First-principles data

r2SCAN+rVV10 run on clean Co(0001), surface Co atom (bonded to 9 Co, and to N of the adsorbate; 0.4 Å above the adsorbate-free surface's top heavy atom) beside intact adsorbed SiMe3(NMe2), 1.19 nm⁻² coverage finished: Co-Co bond length (min) = 2.49 Å, longest Co–Co bond length = 2.64 Å, cobalt–nitrogen bond distance to the adsorbate = 2.24 Å